Compound; Space group; Case; Method; Result; measured
SrPbW2S8; I-4; -; hybrid DFT (HSE06); "density 4.859 g cm⁻³; average nearest-neighbor distance 2.329 Å; length of lattice vector a 6.288 Å; c 15.88 Å; mean first-shell distance at the S site 2.187 Å"; -
triclinic C10H34N4Rb2O22P4; No. 2; -; r2SCAN+D3(BJ); "density 1.994 g cm⁻³; average nearest-neighbor distance 1.160 Å; length of lattice vector a 6.684 Å; c 15.69 Å; mean distance d_avg of the 5 nearest atoms from the Rb site 2.845 Å"; -
orthorhombic Hg2Ge2SeS; No. 42; -; DFT-PBEsol; "density 7.643 g cm⁻³; average nearest-neighbor distance 2.661 Å; length of lattice vector a 10.83 Å; b 14.50 Å"; -
hexagonal Mn5Pt; No. 189; -; DFT (r2SCAN); "density 11.61 g cm⁻³; average nearest-neighbor distance 2.469 Å; length of lattice vector a 4.411 Å; c 3.990 Å; mean distance d_avg of the 12 nearest atoms from the Pt site 2.533 Å"; -
SnPt3S8; C2/m; -; r2SCAN+rVV10; "density 6.664 g cm⁻³; average nearest-neighbor distance 2.407 Å; length of lattice vector a 22.46 Å; b 3.578 Å; c 6.189 Å; β angle of the conventional unit cell 105.8 °"; -
monoclinic SnPt3Te8; No. 12; -; DFT-PBEsol; "density 9.371 g cm⁻³; average nearest-neighbor distance 2.721 Å"; -
hexagonal Pb3S2Se; No. 194; -; DFT (r2SCAN); "density 6.314 g cm⁻³; average nearest-neighbor distance 2.934 Å; length of lattice vector a 5.084 Å; c 17.97 Å; mean distance d_avg of the 4 nearest atoms from the Pb site 2.940 Å"; -
monoclinic Cu2GaAlO2Se2; No. 5; -; DFT (r2SCAN); "density 5.349 g cm⁻³; average nearest-neighbor distance 2.068 Å; length of lattice vector a 7.385 Å; b 9.402 Å; c 4.940 Å; β angle of the conventional unit cell 131.5 °"; -
monoclinic TaI3Br; No. 12; -; r2SCAN+D3(BJ); "density 6.144 g cm⁻³; average nearest-neighbor distance 2.688 Å; length of lattice vector a 13.16 Å; b 7.522 Å; c 9.333 Å; β angle of the conventional unit cell 131.3 °"; -
monoclinic ordered TiS0.8Se1.2; No. 8; ordering with Cm symmetry, 47% of pairs unlike; r2SCAN+D3(BJ); "density 4.496 g cm⁻³; average nearest-neighbor distance 2.462 Å; length of lattice vector a 13.29 Å; b 3.481 Å; c 13.44 Å; β angle of the conventional unit cell 90.82 °"; -
rhombohedral W7Rh6; No. 166; -; DFT (r2SCAN); "density 16.12 g cm⁻³; average nearest-neighbor distance 2.569 Å; length of lattice vector a 5.045 Å; c 26.70 Å; mean first-shell distance at the W site 2.892 Å"; -
cubic perovskite SrSiO3; -; biaxial ε∥ = -0.5%, (001) plane; hybrid DFT (HSE06); "density 5.607 g cm⁻³; average nearest-neighbor distance 1.971 Å; min. Si–1NN distance 1.817 Å; maximum first-shell bond length around silicon 1.835 Å; strain perpendicular to the (001) plane 0.482 %"; unstrained SrSiO3 (hexagonal SrSiO3): density = 3.65 g/cm³ (single crystal)
L21 MnPd2In; -; biaxial ε∥ = +3%, (001) plane; DFT-PBEsol; "density 10.10 g cm⁻³; average nearest-neighbor distance 2.738 Å; min. In–1NN distance 2.738 Å; maximum first-shell bond length around indium 2.738 Å; strain perpendicular to the (001) plane -5.495 %"; -
monoclinic CI3F3Sn; No. 12; -; rVV10; "density 3.933 g cm⁻³; average nearest-neighbor distance 1.986 Å; length of lattice vector a 14.40 Å; b 9.592 Å; c 7.363 Å; β angle of the conventional unit cell 109.2 °"; -
Ga2PN; Pmc21; -; hybrid DFT (HSE06); "density 4.965 g cm⁻³; average nearest-neighbor distance 2.071 Å; length of lattice vector a 3.513 Å; b 6.100 Å; c 5.756 Å; mean distance d_avg of the 4 nearest atoms from the N site 2.005 Å"; -
rhombohedral Cs3RhCl6; No. 148; -; hybrid DFT (HSE06); "density 3.427 g cm⁻³; average nearest-neighbor distance 2.692 Å; length of lattice vector a 8.058 Å; c 18.46 Å; mean first-shell distance at the Cl site 2.349 Å"; -